Calculated properties

compound & space group & case & functional & remark & result \\
\hline
PtGeSeS2 & C2/m & (001) surface, ending in S over Ge & r²SCAN+rVV10 & - & outer atoms move out from slab middle (S) -0.01 Å \\
vacancy-ordered double perovskite Cs2TeBr6 & Fm-3m & (110) surface, ending in half a plane of Br over Cs2TeBr2 & r²SCAN+rVV10 & - & outer atoms move out from slab middle (Br) -0.03 Å \\
Co2Al5(10-10) surface & #194 & top layer half a layer of Al, then Al & r²SCAN & - & outer atoms move out from slab middle (Al) -0.02 Å \\
rock-salt HgTe & Fm-3m & (210) surface, ending in half a plane of HgTe over HgTe & r²SCAN+rVV10 & - & outer atoms move out from slab middle (Te) 0.00 Å; outer atoms move out from slab middle (Hg) -0.21 Å \\
InIrSe3(0001) surface & #148 & top layer half a layer of In, then 3 Se & r²SCAN+rVV10 & - & outer atoms move out from slab middle (In) -0.06 Å \\
Mg2HgTe3 & Cc & (010) surface, ending in MgHgTe2 over Mg2Te2 & r²SCAN+rVV10 & - & outer atoms move out from slab middle (Te) 0.21 Å; outer atoms move out from slab middle (Hg) -0.61 Å; outer atoms move out from slab middle (Mg) -0.58 Å \\
K6CoSe4(10-10) surface & #186 & top layer K, then 2 K & r²SCAN+rVV10 & - & outer atoms move out from slab middle (K) -0.24 Å \\
corundum-type In2O3 & R-3c & (0001) surface, ending in In over 3 O & r²SCAN & - & outer atoms move out from slab middle (In) -0.70 Å \\
Ca2Bi(101) surface & #139 & top layer half a layer of Ca, then Ca and Bi & r²SCAN+rVV10 & - & outer atoms move out from slab middle (Ca) 0.23 Å \\
YNiGe2(010) surface & #63 & top layer Ge, then Y & r²SCAN & - & outer atoms move out from slab middle (Ge) -0.09 Å \\
Zr2SbP & P63/mmc & (0001) surface, ending in half a plane of Sb over Zr & r²SCAN & - & outer atoms move out from slab middle (Sb) 0.05 Å \\
LaCuOS & P4/nmm & (102) surface, ending in CuO over LaS & r²SCAN & - & outer atoms move out from slab middle (Cu) -0.53 Å; outer atoms move out from slab middle (O) 0.06 Å \\
BaMg2Pt2 & I4/mmm & (101) surface, ending in half a plane of Ba over Mg & r²SCAN & - & outer atoms move out from slab middle (Ba) -0.17 Å \\
AuGaO2(01-12) surface & #166 & top layer O, then AuGa & r²SCAN & - & outer atoms move out from slab middle (O) -0.05 Å \\
MnPd7P2(103) surface & #139 & top layer half a layer of Pd, then Pd and Pd & r²SCAN & - & outer atoms move out from slab middle (Pd) -0.17 Å \\
BaAg2SnS4(001) surface & #23 & top layer Ag, then 2 S & r²SCAN & - & outer atoms move out from slab middle (Ag) -0.20 Å \\
CoIr(001) surface & #141 & top layer CoIr, then CoIr & r²SCAN & - & outer atoms move out from slab middle (Ir) -0.01 Å; outer atoms move out from slab middle (Co) -0.01 Å \\
BaCa(O2)2 & P-1 & (1-10) surface, ending in O over BaCaO2 & r²SCAN & - & outer atoms move out from slab middle (O) -0.54 Å \\
Cs2TcF6(0001) surface & #164 & top layer Cs, then 3 F & r²SCAN & - & outer atoms move out from slab middle (Cs) -0.12 Å \\
La3In4Ge & I4/mcm & (100) surface, ending in La over 2 In & r²SCAN & - & outer atoms move out from slab middle (La) -0.28 Å \\
Ba2TiAs3 & Cmcm & (201) surface, ending in Ba over As & r²SCAN+rVV10 & - & outer atoms move out from slab middle (Ba) -0.31 Å \\
KYO2 & R-3m & (0001) surface, ending in half a plane of K over O & r²SCAN & The ionisation energy lies outside the usual range, so it may be wrong & outer atoms move out from slab middle (K) -0.30 Å \\
Sc2V2O7 & P-1 & (010) surface, ending in O over O, Sc, V, O and O & r²SCAN+U & - & outer atoms move out from slab middle (O) -0.11 Å \\
manganese fluosilicate(01-12) surface & #148 & top layer F, then 2 F & r²SCAN+U & - & outer atoms move out from slab middle (F) 0.02 Å \\
Co3SnB(110) surface & #221 & top layer half a layer of Co, then CoSnB & r²SCAN & - & outer atoms move out from slab middle (Co) -0.18 Å \\
La2RhN3(001) surface & #71 & top layer N, then La & r²SCAN & - & outer atoms move out from slab middle (N) -0.02 Å \\
LaInTeO6(11-22) surface & #149 & top layer O, then O & r²SCAN & - & outer atoms move out from slab middle (O) -0.10 Å \\
TmCuSi(0001) surface & #194 & top layer half a layer of Tm, then CuSi & r²SCAN & - & outer atoms move out from slab middle (Tm) -0.33 Å \\
SrRh2 & Fd-3m & (110) surface, ending in half a plane of Rh over SrRh & r²SCAN & - & outer atoms move out from slab middle (Rh) -0.22 Å \\
FeIn3Ti2O10(101) surface & #4 & top layer O, then O and TiO2 & r²SCAN+U & - & outer atoms move out from slab middle (O) 0.01 Å \\
BaMg2(BO3)2(010) surface & #2 & top layer O, then O and MgB & r²SCAN & - & outer atoms move out from slab middle (O) -0.56 Å \\
ScNiSi(101) surface & #62 & top layer Sc2Si, then Ni & r²SCAN & - & outer atoms move out from slab middle (Sc) -0.06 Å; outer atoms move out from slab middle (Si) -0.14 Å \\